Computed values

We ran derived from AMSET without the carriers' screening of phonons (r2SCAN's bands fitted to HSE06's, with spin-orbit coupling), and from the phonons' Boltzmann equation (r2SCAN) on CsGaP2 (P2_1/c) and found that its peak p-type ZT at 900 K with the lattice thermal conductivity scaled from 300 K is 1.07.
When Nb3Tc4Ga2 (I4/mmm) is calculated with DFT (PBEsol), the bulk elastic modulus is 231 GPa.